DFT results

Crystal & Space group & Case & Functional & Remark & Highest zone-center phonon frequency [cm⁻¹] \\
\hline
ordered Ga0.5Al0.5N & P4/mmm, #123 & at a pressure of 3 GPa & r²SCAN & without LO-TO splitting & 686 \\